{"compound": "near-interface Si dangling bond (back bonds: 2 Si, 1 O) in HfO2 on Si(001)", "system": "0.6 Å into the Si from interface 2, the lower (001) face of Si against HfO2, total charge 0, reaction: Si• + HCl → Si-Cl + H", "method": "HSE06", "remark": "one path at one site in one model; the released atom ends up bonded, not free; not checked against measurements", "ΔE_FS vs. DB⁰ + HCl(g) [eV]": -0.02}
{"compound": "near-interface Si dangling bond (back bonds: 2 Si, 1 O) in HfSiO4 on Si(001)", "system": "0.7 Å into the Si from interface 1, the upper (001) face of Si against HfSiO4, total charge 0, reaction: among the atoms of Si• + HCl, a step that breaks O-Hf and O-H and forms Si-H and Si-Cl", "method": "HISS", "remark": "one path at one site in one model; not checked against measurements", "ΔE_FS vs. DB⁰ + HCl(g) [eV]": -0.01}